Computed values

According to DFT (r2SCAN), Ga6PSb5 (Pmm2) (remark: without LO-TO splitting) has a highest zone-center phonon frequency of 338 cm-1. According to DFT (r2SCAN), HgGa2S2Se2 (C2) ([100], [010] shear strain component = +3%) (remark: without LO-TO splitting) has a highest zone-center phonon frequency of 347 cm-1. According to DFT (r2SCAN), Sc3InAl2N6 (P3m1) (remark: without LO-TO splitting) has a highest zone-center phonon frequency of 724 cm-1. At the PET-OMat-S (machine-learned potential) level, beta1-Cu3Al (Fm-3m) (-1.5% uniaxial strain along [111]) (remark: without LO-TO splitting) shows a highest zone-center phonon frequency of 306 cm-1. According to DFT (PBEsol), CdPb2Se3 (P-3m1) (remark: without LO-TO splitting) has a highest zone-center phonon frequency of 153 cm-1. At the DFT (r2SCAN) level, TiPt5P (P4/mmm) (remark: without LO-TO splitting) shows a highest zone-center phonon frequency of 344 cm-1. According to DFT (PBEsol), Ba2AuO2Cl (R-3m) (+1% isotropic strain within the (11-20) plane) (remark: without LO-TO splitting) has a highest zone-center phonon frequency of 587 cm-1. According to PET-MAD-S 1.6 (machine-learned potential), V2S3 (vanadium sesquisulfide) (R-3c) (remark: without LO-TO splitting) has a highest zone-center phonon frequency of 435 cm-1.